Calculated properties

HSE06+D3 gives C$_{12}$H$_{10}$I$_{2}$ZnN$_{2}$O$_{4}$ [P$\bar{1}$, #2] a density ρ of 2.457 g/cc, an avg. NN distance r$_{NN}$ of 1.273 Å, a unit-cell parameter a of 4.007 Å, a b-axis lattice constant of 7.396 Å, a unit-cell edge length c of 13.25 Å and an average nearest-neighbor distance at the 5-coordinate I site of 2.949 Å.
TASK gives In3Ga4AlSb8 [Pm] a calculated minimum direct band gap of 0.185 eV.
SCAN predicts that 6H-SiC (+1.5% shear strain between [1-100] and [11-20]) has a hole eff. mass (directional harmonic avg.) of 0.684 m_0 and a median energy of optical excitations of 8.023 eV. As measured, unstrained SiC (6H, P63mc) has a hole mass of 1 m_e.
BEEF-vdW predicts that Mg4PdHg2 [R-3m] has an E$_{f}$ of -0.24 eV/atom.
rVV10 predicts that CHBr3 [P63] (at 3 GPa) (remark: doubtful) has a hole eff. mass (directional harmonic avg.) of 0.916 m_0.
r2SCAN predicts that H$_{4}$MnO$_{2}$Cl$_{2}$ [C2/m, #12] (remark: not the ground state) has a net magnetic moment μ of 0.56 μ_B/atom.
r2SCAN gives SrCd$_{2}$As$_{2}$ (strontium cadmium arsenide) [P$\bar{3}$m1, #164] an average volume per atom of 25.9 A^3/atom.
PET-MAD-S 1.6 (machine-learned potential) predicts that In$_{2}$Au$_{4}$SbBi [F222, #22] (remark: doubtful: it relaxed to a cell whose proportions differ from the given one's by over 8%) has an average volume per atom of 23.6 A^3/atom.
r2SCAN gives La$_{2}$Co intermetallic [R$\bar{3}$m, #166] an E$_{f}$ of 0.03 eV/atom.
MS1 predicts that Co3SiGe2 [P-3m1] (remark: doubtful: it includes the strain energy of another functional's geometry) has an E$_{f}$ of -0.21 eV/atom.
r2SCAN+D3(BJ) gives As$_{4}$Se$_{2}$S$_{3}$ [C2/c, #15] an average volume per atom of 25.6 A^3/atom.
r2SCAN+rVV10 gives MgCdCu$_{3}$Ga intermetallic [P6$_{3}$mc, #186] a calculated VBM–CBM gap of 0.00 eV.